Computed values

1. reaction intermediate of PtCl₂(CO)₂ + GeH₄ → PtHCl(CO)₂ + GeH₃Cl (ligand exchange, gas phase), S = 0, has the new Pt–H bond and the Pt–Cl bond to be cleaved, lacks the other reacting bonds: ωB97X-D3(BJ) Ge–Cl distance (bond formed in the reaction) 3.08 angstrom, Ge–Cl Mayer BO (bond made in the reaction) 0.11